Computed values

the transition state of the gas-phase ligand exchange W(CH3)3Br2 + Al(CH3)3 → W(CH3)4Br + Al(CH3)2Br (doublet path, step 1 of 2) was studied in ωB97X-D3(BJ), where its Al–Br distance (bond formed in the reaction) equals 2.65 Å and its bond order (Mayer) of the Al–Br bond formed on going from reactants to products equals 0.33.
Within ωB97X-D3(BJ), the product complex of the gas-phase ligand exchange Ta(CH3)2Br3 + Al(CH3)3 → Ta(CH3)3Br2 + Al(CH3)2Br (singlet) is found to have an Al–Br distance (bond formed in the reaction) of 2.41 Å and a bond order (Mayer) of the Al–Br bond formed on going from reactants to products of 0.69.